{"formula": "YInSe₂ (yttrium indium selenide)", "sg": "R3̄m", "xc": "r2SCAN+rVV10", "formation energy [eV atom⁻¹]": -1.50}
{"formula": "monoclinic silicon arsenide", "sg": "C2/m", "xc": "DFT (r2SCAN)", "formation energy [eV atom⁻¹]": -0.12}
{"formula": "Zn₁₅SrGe₁₆As₈P₂₄", "sg": "P1", "case": "no spin", "xc": "r2SCANh", "formation energy [eV atom⁻¹]": -0.28}
{"formula": "Th₂C (thorium carbide)", "sg": "R3̄m", "xc": "vdW-DF3-opt2", "formation energy [eV atom⁻¹]": -0.24}
{"formula": "Sr₇Os₄O₁₉ (strontium osmium oxide)", "sg": "C2/m", "xc": "DFT (r2SCAN)", "formation energy [eV atom⁻¹]": -2.22}
{"formula": "Hf₆Ni₁₆Ge₇ (hafnium nickel germanide)", "sg": "Fm3̄m", "xc": "DFT (r2SCAN)", "formation energy [eV atom⁻¹]": -0.59}
{"formula": "AlSi28C3", "sg": "I-43m", "xc": "B3LYP", "formation energy [eV atom⁻¹]": 0.17}
{"formula": "Sr₁₇ScCu₁₈P₁₈ (strontium scandium copper phosphide)", "sg": "P3̄m1", "xc": "DFT (r2SCAN)", "formation energy [eV atom⁻¹]": -0.94}
{"formula": "AcMg3Zn2", "sg": "P6/mmm", "xc": "DFT (r2SCAN)", "formation energy [eV atom⁻¹]": -0.20}
{"formula": "CrTiBr₆ (chromium titanium bromide)", "sg": "P3̄1c", "xc": "r2SCAN+U+rVV10", "formation energy [eV atom⁻¹]": -1.21}
{"formula": "TiBiO₃Cl", "sg": "C2/m", "xc": "hybrid DFT (HSE06)", "formation energy [eV atom⁻¹]": -2.20}
{"formula": "W₈Cu₃Bi₄LiO₃₂", "sg": "P1̄", "xc": "hybrid DFT (HSE06)", "formation energy [eV atom⁻¹]": -1.79}